We ran DD-PBE0 on HSE06 geometries on Au on Si's site next to Bi on Si's site in diamond cubic Si (Fd-3m) (charge -1, spin 1/2, about C1 symmetry, nucleus: Si with 4 Si at 2.36 to 2.37 Å, 5.93 Å from the atom with the most spin) (remark: the isotropic part lacks core polarization) and found that its Fermi-contact hyperfine coupling a for silicon-29 is -16.3 MHz and its A_dip(²⁹Si) (A∥ = A_iso + 2A_dip) is -3.59 MHz.
We ran r2SCAN + T-matrix and Boltzmann transport on boron replacing indium (BIn) in wurtzite indium mononitride (charge +1, 1 unpaired electron, off-site B, no free-carrier scattering, 1×10²⁰ cm⁻³, direction-averaged) (remark: this method missed its lab check on dopants that give free carriers; the defect's scattering is probably a little low; leaves out scattering by the defect's spin or reorientation) and found that its decrease in the lattice contribution to the thermal conductivity at 300 K is 62 % and its extra thermal resistivity at T = 300 K is 14 m K/kW.
We ran rev-vdW-DF2 on adsorbed SiH3 on Si-terminated Mo3Si(110) carrying 8.9 pre-adsorbed Cl per nm² (in-plane cell area 1.35 nm²) (remark: the layer rearranges into a higher form than its reference, and a lower one may exist) and found that its nearest-neighbor distance from adsorbate Si to surface Si is 2.39 Å and its r(Si–H) within the adsorbate is 1.49 Å.
We ran optB88-vdW//rev-vdW-DF2 on the conversion of surface-bound Al(CH3)3 and WOF4 into surface-bound Al(CH3)3F and WOF3 on W(110) (remark: this method puts whole depositions too far uphill; a pose with a barely broken bond is lower) and found that its reaction energy relative to isolated adsorbed species, without coadsorbate interactions is -0.67 eV.
We ran r2SCAN on a Zn atom (bonded to 4 O; 3.17 Å from the defect) at an O vacancy (charge +2; the missing O was bonded to 1 Ga and 2 Zn; nearest metals Ga at 1.8 Å, Zn at 2.1 Å, Zn at 2.5 Å, Zn at 3.2 Å and Zn at 3.6 Å) in a-Ga-Zn-O (cation ratio Ga:Zn = 1:5) (remark: such values missed their lab check; a learned potential made the glass) and found that its ⁶⁷Zn quadrupolar coupling constant C_Q is -23.1 MHz and its EFG tensor asymmetry is 0.60.
When Cr on La's site in hexagonal La2O3 (P-3m1) (net spin 5 μB at charge -2 and 4 μB at charge -3) is calculated with DD-r2SCAN (remark: one charge is never the lowest (negative U); the spin is unsure; it has rearranged away from the named sites), the triple acceptor level (-2/-3) above E_v is 5.30 eV and the triple acceptor level (-2/-3) below E_c is 0.74 eV.
We ran PBEsol ΔSCF on r2SCAN+rVV10 geometries on a Si atom (bonded to 2 N and 2 C) of intact adsorbed SiMe2(NMe2)2 on pristine Pt(111) (coverage 0.94 × 10¹⁴ cm⁻²) (remark: not checked against measurements) and found that its core-level Si 2p3/2 binding-energy shift (relative to Si bonded to 2 N and 2 C in gaseous SiMe2(NMe2)2, after adding the adsorbate-free surface's work function) is 1.42 eV.
When Cr migration by the vacancy mechanism in Ta2C (P-3m1) (on Ta's site, paired with a vacancy of Ta) is calculated with RPBE on r2SCAN geometries (remark: not checked against measurements; activation energies built on it missed their lab check), the activation energy for migration within the (001) plane is 3.00 eV, the upper limit on the migration energy for diffusion in all three dimensions is 4.52 eV and the maximum saddle-point energy of the dopant-moving jumps, with the lowest dopant–vacancy pair as zero is 2.68 eV.
We ran r2SCAN on Zn on Ga's site next to interstitial H in CuAu-I ordered InGaAs2 (P-4m2) (In and Ga in alternate (001) planes (the real alloy is mostly random), charge 0, Cs symmetry, atom: the defect's H, with 1 As as neighbours) and found that its largest wavenumber from the one-atom partial Hessian (rest of the lattice frozen) is 2092 cm-1, its second-highest vibrational wavenumber from the single-atom partial Hessian (all other atoms frozen) is 484 cm-1 and its lowest principal Einstein frequency of the atom with the rest of the lattice held fixed is 402 cm-1.
When the P-4m2 phase of Si3Ge with cadmium substituted for 2.08% of its silicon atoms (7.5×10²⁰ dopants per cm³) (chemically ordered alloy, supercell of neutral dopants, mm2 dopant site with 2 Si and 2 Ge nearest neighbors, lattice constants from undoped r2SCAN, SOC not included) is calculated with LAK on r2SCAN geometries (remark: not checked against measurements; another form is close in energy, and other methods may prefer it; its carriers are neither clearly free nor bound), the shift of the conduction band minimum on doping, referenced to the host atomic cores is 0.054 eV, the band-unfolding weight of the CBM state is 94 %, the Cd contribution to the conduction band minimum is 1.2 % and the CBM spin splitting (minority − majority) is 0.016 eV.
When scandium(III) nitride (Fm-3m) (pure shear stress on the (001) plane in the [110] direction) is calculated with r2SCAN (remark: past the first instability in r2SCAN), the relative change in shear-plane spacing at 21% shear strain is 2.9 %, the relative change in shear-plane spacing at 24.5% shear strain is 4.3 %, the relative change in shear-plane spacing at 28% shear strain is 6.1 % and the relative change in shear-plane spacing at 31.5% shear strain is 8.1 %.
We ran HSE06 on interstitial O near the interface of amorphous Al2O3 on amorphous In3GaZn2O8 (2.7 Å into the amorphous In3GaZn2O8 from interface 1, bonded to 1 In + 1 O + 1 Zn at charge +1, bonded to 2 Ga + 1 In at charge -2) (remark: one site in one model; its depth differs with its charge) and found that its net spin polarization N↑ − N↓ in charge state +1 is 1 μ_B, its nearest-neighbor distance of the O atom, to O, charge state +1 is 1.298 Å, its IAO charge of the O atom, charge state +1 is -0.32 e and its Hirshfeld spin on the main spin-bearing atom, O, q = +1 is 0.53 μ_B.